Relaxed structures from a DFT study of the reaction SiH3Cl* → SiH3* + Cl* on Si-terminated IrSi(011) (axes b < a < c) precovered with 8.9 Cl per nm²

They can include metastable forms and reference structures, such as a clean host or a free molecule. Learned potentials proposed many of the starting structures, and made any amorphous part.

A slab (Cl14Ir48Si48), relaxed in rev-vdW-DF2 with the first 48 atoms held:
110
Lattice="13.176 0 0 -5.5698 11.9409 0 0 0 25" pbc="T T F"
Si 6.923 2.416 6
Si -0.296 2.818 6
Si 2.237 5.401 6
Si 8.194 5.803 6
Si -2.449 8.386 6
Si 3.507 8.788 6
Si 6.04 11.371 6
Si -1.179 11.774 6
Ir 0.398 0.6 6.788
Ir 4.62 2.107 6.788
Ir 8.888 3.585 6.788
Ir -0.066 5.092 6.788
Ir 4.201 6.571 6.788
Ir 8.423 8.078 6.788
Ir -0.485 9.556 6.788
Ir 3.737 11.063 6.788
Ir 6.696 0.194 7.05
Ir 10.963 1.672 7.05
Ir 2.009 3.179 7.05
Ir 6.277 4.657 7.05
Ir -2.677 6.164 7.05
Ir 1.59 7.643 7.05
Ir 5.812 9.15 7.05
Ir -3.096 10.628 7.05
Si 2.703 0.961 7.837
Si 8.66 1.364 7.837
Si 11.193 3.947 7.837
Si 3.973 4.349 7.837
Si 6.506 6.932 7.837
Si -0.713 7.334 7.837
Si 1.82 9.917 7.837
Si 7.777 10.319 7.837
Si 12.434 0.724 8.916
Si 5.215 1.126 8.916
Si 7.747 3.709 8.916
Si 0.528 4.111 8.916
Si 3.061 6.694 8.916
Si 9.018 7.096 8.916
Si -1.625 9.68 8.916
Si 4.331 10.082 8.916
Ir 10.131 0.415 9.704
Ir 1.222 1.894 9.704
Ir 5.444 3.401 9.704
Ir 9.712 4.879 9.704
Ir 0.758 6.386 9.704
Ir 5.025 7.864 9.704
Ir -3.929 9.371 9.704
Ir 0.339 10.849 9.704
Ir -1.846 7.468 9.95
Ir 2.428 8.954 9.897
Ir 3.314 0.009 9.964
Ir 7.535 1.501 9.955
Ir -1.381 2.977 9.952
Ir 2.854 4.49 9.96
Ir 7.128 5.987 9.975
Ir 6.652 10.466 9.952
Si 3.517 2.292 10.809
Si 9.519 2.661 10.808
Si -1.175 5.263 10.795
Si 4.858 5.64 10.781
Si 7.318 8.274 10.806
Si 0.118 8.645 10.781
Si 2.64 11.229 10.801
Si -4.534 11.619 10.806
Si 0.189 2.196 11.834
Si 6.167 2.573 11.827
Si 8.703 5.18 11.838
Si 1.522 5.569 11.836
Si -3.224 8.548 11.834
Si -0.686 11.134 11.835
Si 5.273 11.554 11.83
Si 3.99 8.156 11.865
Ir 1.692 7.886 12.525
Ir 6.829 0.389 12.624
Ir 11.102 1.868 12.643
Ir 6.41 4.836 12.631
Ir 5.94 9.357 12.621
Ir -2.973 10.802 12.629
Ir 2.139 3.372 12.65
Ir -2.546 6.379 12.68
Ir 3.78 5.927 12.8
Ir 4.226 1.453 12.886
Ir 8.52 2.965 12.918
Ir -0.47 4.461 12.905
Ir 8.005 7.438 12.897
Ir 3.346 10.442 12.906
Ir -5.551 11.911 12.9
Ir -0.84 8.969 12.98
Si -0.195 6.732 13.407
Si 1.999 1.051 13.738
Si 4.369 3.725 13.69
Si 5.744 7.007 13.701
Si 8.142 9.704 13.74
Si 9.042 0.761 13.751
Si 10.496 4.036 13.764
Si 1.184 9.947 13.791
Cl 5.62 0.667 14.767
Cl 11.924 0.92 14.771
Cl 0.966 3.785 14.795
Cl 7.225 3.896 14.765
Cl 9.406 6.717 14.792
Cl 4.737 9.694 14.763
Cl -2.141 9.871 14.783
Cl 4.19 3.829 15.749
Cl 8.904 0.777 15.817
Cl 2.076 0.943 15.802
Cl 10.613 3.959 15.833
Cl 5.761 6.893 15.768
Cl 8.015 9.721 15.806
Cl 1.263 9.743 15.853
